Computed values

Crystal, Space group, System, Functional, Result
La₄GaTe₃ (lanthanum gallium telluride), "P2/c, monoclinic", -, RPBE, adsorption energy of N by RPBE -1.32 eV
KPb₁₄MoS₁₆ (potassium lead molybdenum sulfide), "I4/mmm, tetragonal", (112) surface, r²SCAN+rVV10, surface energy 0.48 J/m²
intermetallic NbRh₄Zn₂Ga, "P4/mmm, tetragonal", -, DFT (r2SCAN), energy of formation -0.66 eV per atom
intermetallic Mn₂Pt₅Cu, "Cmmm, orthorhombic", -, DFT (r2SCAN), energy of formation -0.49 eV per atom
TaCaNaKAs₃, "Pnma, orthorhombic", -, DFT (r2SCAN), theoretical band gap 1.11 eV
Mo₂HfMnZn₂Ba₆O₁₈, "Immm, orthorhombic", -, DFT (r2SCAN), energy of formation -2.75 eV per atom
Ba₂CaCu₂Si₂ (barium calcium copper silicide), "P3̄m1, trigonal", (0001) surface, r²SCAN+rVV10, work function 2.92 eV
NaCu₃O₄ (sodium copper oxide), "Pm3̄n, cubic", -, r²SCAN+U, energy of formation -0.91 eV per atom
ordered Sc₀.₂₅Al₀.₇₅N, "Cm, monoclinic", -, DFT (r2SCAN), net moment 0.00 μB per atom
CsZr₄N₅ (cesium zirconium nitride), "R3̄m, rhombohedral", -, r²SCAN+rVV10, density 6.71 g/cm³; energy above competing phases 17 meV/atom; cohesive energy 6.57 eV/atom; states at Fermi level 0.20 per eV per atom
MgSc₇In₈Te₁₆ (magnesium scandium indium telluride), "C2/m, monoclinic", -, r²SCAN+rVV10, shear modulus 25 GPa; Young's modulus 62 GPa
intermetallic Pr₂NiSn₆(100), "Cmmm, orthorhombic", spin polarisation off, DFT (r2SCAN), work function 4.02 eV